First-principles data

hexagonal molybdenum phosphide (MoP) in P-6m2, at 2.5 GPa
functional: LDA
density of states within about 0.2 eV of the Fermi level: 0.371 states/eV per atom
mean Fermi velocity: 6.472 10⁵ m/s